| crystal | space group | system | theory | remark | result |
|---|---|---|---|---|---|
| fluorinated wurtzite ZnO(0001) surface with an initial bridging F coverage of 5.6 nm⁻² and 1.8 O atoms per nm² each replaced by 2 F atoms | - | 1.08 nm² supercell | r²SCAN+rVV10 | a rebuilt layer, which a real surface needn't reach; from a provisional projection; the polar slab has an unscreened field | mean F-Zn ICOHP (added F bonded to 3 Zn) -1.15 eV; mean F-Zn bond order ICOBI (added F bonded to 3 Zn) 0.13 |
| alpha-quartz silica | P3_221, no. 154 | Ag in an interstitial position (Ag_{i}), spin-polarized, total moment 1 μB at charge state +2 and 0 μB at charge state +1 | HISS | such values missed their lab check | vertical emission energy if radiative (electron capture at charge +2) 6.99 eV; vertical photoionization energy (hole release from charge +2) 1.99 eV |
| a-InGaZnO (In:Ga:Zn = 2:1:3) | - | In atom (bonded to 5 O; to 6 O without the defect; 2.55 Å from the defect) at an O vacancy holding one H (charge +1; as H on metal; the missing O was bonded to 1 In, 1 Ga and 2 Zn; nearest metals Ga at 1.8 Å, Zn at 2.0 Å, Zn at 2.4 Å, In at 2.6 Å and Zn at 3.5 Å) | LAK on r²SCAN geometries | such values missed their lab check, which had only other elements; a learned potential made the glass | quadrupole coupling C_Q of ¹¹⁵In 243 MHz |
| β-gallium oxide | - | Ga vacancy defect (Vac_{Ga}), charge +2, spin 3/2, on the Ga site with 4 O at a mean 1.84 Å, about C1 symmetry, nucleus: Ga with 4 O at 1.83 to 1.87 Å, 6.17 Å from the atom with the most spin, mean of 2 alike | r²SCAN on HSE06 geometries | a lower, rearranged state exists; the state is in doubt; the ground state is unsure | quadrupole coupling eQVzz/h of ⁶⁹Ga -21.3 MHz; net spin on the atom (in its Voronoi cell) -0.004 electrons |